DFT results

At the DFT-r2SCAN level, the Chevrel-phase Mo6SnS8 (21-31) surface (remark: perhaps lowered by a distortion) shows a surface energy of 0.5 J/m².
At the DFT-r2SCAN level, Hg3Te2Br2 (I2_13) shows a magnetic moment of 0.0 μB per atom.
According to HSE06 with PBE spin-orbit shift and PBE potential alignment, InP on +0.5%-strained GaInAs2 (cation first) (remark: positive if it keeps its carrier in the second material) has a valence band offset of 0.426 eV and a conduction band offset of 0.412 eV.
At the DFT-r2SCAN level, Ru2BaB2 (I4/mmm) shows a magnetic moment of 0.0 μB per atom.
According to DFT-PBE, the AuPtBa2 (110) surface (Fm-3m) has a work function of 2.3 eV.
At the DFT-r2SCAN level, Hf4OS (P63/mmc) shows a volume of 17 Å³ per atom.
At the DFT (LDA) level, Sn3Nb2Ti3 (P6_3/mcm) shows a volume of 19 Å³ per atom.
According to the Bethe-Salpeter equation (on r2SCAN's bands, from HSE06's gap), TlBO3 (R-3c) (gap: HSE06) has a photon energy of the first bright exciton (counted from HSE06's gap) of 2.85 eV.
At the DFT-r2SCAN level, B2 ScCu (Pm-3m) shows a formation energy of -0.3 eV per atom.
At the r2SCAN+rVV10 level, KSb4O6I (P6/mmm) shows a formation energy of -1.4 eV per atom.
At the DFT code (r2SCAN, Freysoldt) level, a gate stack of 2 nm HfO2 on 1.4 nm SiO2 with isolated Sn dopants in the HfO2 shows a binding energy of 0.000 eV, a log10 of the threshold drift in mV of -0.660, a log10 of the gate leakage in A/cm² of -3.33 and a log10 of the telegraph noise in µV of 1.94.
According to r2SCAN+rVV10, the BaLi2I4 (310) surface (I422) has a surface energy of 0.3 J/m².
At the r2SCAN+rVV10 level, the MgTl2S2 (100) surface (Ibam) shows a surface energy of 0.4 J/m².
At the DFT-PBE level, Lu2C (R-3m) shows a magnetic moment of 0.1 μB per atom.
According to DFT-r2SCAN, Fe2CeGe2 (I4/mmm) has a density of 7.49 g/cm³, an energy above competing phases of 2 meV/atom, a cohesive energy of 4.66 eV/atom and a states at Fermi level of 0.39 per eV per atom.
According to DFT-r2SCAN, rhombohedral LaOF (R-3m) has a magnetic moment of 0.0 μB per atom.
At the r2SCAN+rVV10 level, TlCsF2 (Pmmn) shows a magnetic moment of 0.0 μB per atom.
At the DFT-r2SCAN level, the (001) surface of Hf4CS (Pnma) shows a work function of 3.9 eV.
According to DFT-HSE06, tetragonal TcTlO4 has a computed band gap of 3.2 eV.
At the DFT-PBE level, In5Pt2 (Cmcm) shows a magnetic moment of 0.0 μB per atom.
According to DFT-r2SCAN, Pd4HgTb8Ba3O20 (I4/m) (remark: 4f levels left out) has a computed least direct gap of 2.42 eV.
At the DFT-r2SCAN level, GdCs5O4 (Cmc2_1) shows a volume of 30 Å³ per atom.
According to VASP (PBEsol with hybrid band edges), SnO with 10^17 potassium dopant atoms per cubic centimetre, synthesized at 300 °C with the anion share set to 0 has an acceptor level of 0.0606 eV.
According to PET-MAD, the (0001) surface of Zr2InCBi (R3m) has a transition-state energy for splitting H2 by a learned potential, which relaxed the structures of 0.67 eV and an energy of H2's fragments side by side by a learned potential, which relaxed the structures of 0.14 eV.